DFT results

formula & system & functional & remark & E$_{TS}$ − E$_{IS}$ without zero-point energy [eV] \\
\hline
migration of atomic oxygen out toward the Al-terminated (001) face of θ-phase CuAl$_2$ & adsorbed oxygen at 5.5 atoms per nm² (4 per cell), only the most loosely bound atom below the surface, moving from its most favorable site between 2.15 and 5 Å deep to the most favorable one at most 2.15 Å deep & RPBE on rescaled rev-vdW-DF2 geometries & not checked against measurements; not the effective barrier, as the route passes a lower minimum that would trap the atom & 1.28 \\
F in-diffusion at γ-TiAl(110) with Al termination & indices of the four-atom cell, the most weakly bound atom of an adsorbed layer of 10.2 F atoms/nm² (7 per cell), with the others left on the surface, from its most stable site up to 2.15 Å deep to that 2.15 to 5 Å deep & BEEF-vdW on rescaled rev-vdW-DF2 geometries & not checked against measurements; metastable, as a structure with another adatom moved lies lower; a whole plane shifted sideways, so it may depend on the slab's size; not the effective barrier, as the route passes a lower minimum that would trap the atom & 0.41 \\
O penetration into stepped Rh(211) & 9.9 O/nm² adlayer (7/cell), weakest-bound atom, subsurface ≤ 2.15 Å deep → 2.15–4.3 Å deep, most stable site of each range, rest on the surface & r²SCAN+rVV10 on rescaled rev-vdW-DF2 geometries & not checked against measurements; the slab may have a lower magnetic state; metastable, as a structure with another adatom moved lies lower; a whole plane shifted sideways, so it may depend on the slab's size; a lower route may have been missed; not the effective barrier, as the route passes a lower minimum that would trap the atom & 2.09 \\
surfaceward diffusion of B at C49-TiSi$_2$(021) (Si termination) & axes a < c < b, 1.2 B atoms/nm², from its most stable site up to 2.37 Å deep to that on the surface & r²SCAN+rVV10 on rescaled rev-vdW-DF2 geometries & not checked against measurements; the real surface would probably be partly covered by its own adatoms; metastable, as a structure with a displaced host atom lies lower; the saddle leads to a state with a displaced host atom; not the effective barrier, as the route passes a lower minimum that would trap the atom & 0.24 \\
inward diffusion of O at the Ni/Si-terminated NiSi(010) surface & axes b < a < c, the most weakly bound atom of an adsorbed layer of 5.2 O atoms/nm² (3 per cell), with the others left on the surface, from its most stable site up to 2.15 Å deep to that 2.15 to 4.3 Å deep & rev-vdW-DF2 & not checked against measurements; a whole plane shifted sideways, so it may depend on the slab's size; metastable, as a structure with a displaced host atom lies lower; the saddle leads to a state with a displaced host atom; not the effective barrier, as the route passes a lower minimum that would trap the atom & 1.76 \\
outward migration of atomic phosphorus at the silicon-terminated (011) surface of PtSi & b shortest, c longest axis, 1.3 P atoms/nm², from the most stable site 2.37–4.73 Å below the surface to the most stable one up to 2.37 Å below & BEEF-vdW on rescaled rev-vdW-DF2 geometries & not checked against measurements; metastable, as a structure with a displaced host atom lies lower; the saddle leads to a state with a displaced host atom; not the effective barrier, as the route passes a lower minimum that would trap the atom & 1.11 \\
outward F diffusion at CoSi(100) (Co/Si termination) & adsorbed fluorine at 5.1 atoms per nm² (4 per cell), only the most loosely bound atom below the surface, moving from its most favorable site between 2.15 and 4.3 Å deep to the most favorable one at most 2.15 Å deep & r²SCAN+rVV10 on rescaled rev-vdW-DF2 geometries & not checked against measurements; the slab may have a lower magnetic state; metastable, as a structure with a displaced host atom lies lower; the saddle leads to a state with a displaced host atom; not the effective barrier, as the route passes a lower minimum that would trap the atom & 0.74 \\
outward migration of atomic nitrogen at the scandium-terminated (010) surface of ScSi & axes c < a < b, the most weakly bound atom of an adsorbed layer of 5.2 N atoms/nm² (3 per cell), with the others left on the surface, from its most stable site up to 2.15 Å deep to that on the surface & r²SCAN+rVV10 on rescaled rev-vdW-DF2 geometries & not checked against measurements; a lower route may have been missed; not the effective barrier, as the route passes a lower minimum that would trap the atom & 0.11 \\
outward migration of atomic phosphorus at the aluminum-terminated (110) surface of Al$_3$Ta & 1.4 P atoms/nm², from the most stable site 2.15–5 Å below the surface to the most stable surface site & BEEF-vdW on rescaled rev-vdW-DF2 geometries & not checked against measurements; metastable, as a structure with a displaced host atom lies over 1 eV lower; the saddle leads to a state with a displaced host atom; not the effective barrier, as the route passes a lower minimum that would trap the atom & 0.30 \\
outward diffusion of C at the N-terminated ε-TaN(10-11) surface & 1.2 C atoms/nm², from its most stable site 2.15 to 4.3 Å deep to that up to 2.15 Å deep & r²SCAN+rVV10 on rescaled rev-vdW-DF2 geometries & not checked against measurements; metastable, as a structure with a displaced host atom lies lower; the saddle leads to a state with a displaced host atom; not the effective barrier, as the route passes a lower minimum that would trap the atom & 0.08 \\
out-diffusion of boron at the (100) face of molybdenum & 1.3 B atoms/nm², from the lowest-energy site at a depth of 2.15–4.3 Å to the lowest-energy site within 2.15 Å below the surface & RPBE on rescaled rev-vdW-DF2 geometries & not checked against measurements; not the effective barrier, as the route passes a lower minimum that would trap the atom & 1.41 \\
outward migration of atomic chlorine at the silicon-terminated (10-12) surface of TaSi$_2$ & 1.0 Cl atoms/nm², from the lowest-energy site at a depth of 2.15–4.3 Å to the lowest-energy site within 2.15 Å below the surface & rev-vdW-DF2 & not checked against measurements; metastable, as a structure with a displaced host atom lies over 1 eV lower; the saddle leads to a state with a displaced host atom; not the effective barrier, as the route passes a lower minimum that would trap the atom & 0.01 \\
out-diffusion of nitrogen at the (100) face of iridium & nitrogen at 1.7 atoms/nm², resurfacing from the most favorable site at most 2.15 Å deep to the most favorable surface site & BEEF-vdW on rescaled rev-vdW-DF2 geometries & not checked against measurements; the real surface reconstructs, unlike this one; not the effective barrier, as the route passes a lower minimum that would trap the atom & 0.25 \\
N diffusion into the Ru(10-10) surface & 10.1 N/nm² adlayer (7/cell), weakest-bound atom, subsurface ≤ 2.15 Å deep → 2.15–4.3 Å deep, most stable site of each range, rest on the surface & RPBE on rescaled rev-vdW-DF2 geometries & not checked against measurements; metastable, as a structure with another adatom moved lies lower; the saddle leads to a state with another adatom moved; not the effective barrier, as the route passes a lower minimum that would trap the atom & 1.96 \\
O penetration into TiSi(210) (Si/Ti termination) & axes b < c < a, the most weakly bound atom of an adsorbed layer of 5.1 O atoms/nm² (5 per cell), with the others left on the surface, from its most stable site up to 2.15 Å deep to that 2.15 to 4.3 Å deep & rev-vdW-DF2 & not checked against measurements; not the effective barrier, as the route passes a lower minimum that would trap the atom & 1.44 \\